Simulation summary

Q: What does PBE+D3(BJ) give for a two-dimensional (2D) nanosheet of Nb$_{2}$O$_{5}$ (space group P2$_{1}$/m) (2 layers thick)?
A: The m$_{e}$* is 0.73 m_0.

Task: estimate the r²SCAN+D3(BJ) result for a two-dimensional (2D) nanosheet of PbF$_{4}$ (space group I4/mmm) (2 layers thick).
Answer: m$_{e}$* 0.83 m_0

Q: What does r²SCAN+rVV10 give for InBGaAl2P5 (space group R3m)?
A: The m$_{e}$* is 0.21 m_0.

Task: estimate the GGA-PBE result for Cs$_{2}$TeSe$_{2}$ (space group Cmc2$_{1}$).
Answer: m$_{e}$* 0.53 m_0

Q: What does GGA-PBEsol give for NbYO$_{4}$ (space group P2$_{1}$)?
A: The m$_{e}$* is 1.92 m_0.

Task: estimate the r²SCAN+D4 result for NaH$_{3}$SeO$_{5}$ (space group Cc).
Answer: m$_{e}$* 0.63 m_0

Q: What does optB86b-vdW give for NbTaNa$_{2}$O$_{6}$ (space group R3m)?
A: The m$_{e}$* is 0.57 m_0.

Task: estimate the GGA-PBEsol result for InAl$_{3}$P$_{2}$O$_{10}$ (space group P1).
Answer: m$_{e}$* 1.66 m_0